Simulation summary

DFT-r2SCAN predicts that K$_2$WO$_9$P$_2$ (C2/c) has a nearest neighbours (P–O) of 1.48 Å, a nearest neighbours (W–O) of 1.72 Å and a nearest neighbours (K–O) of 2.68 Å.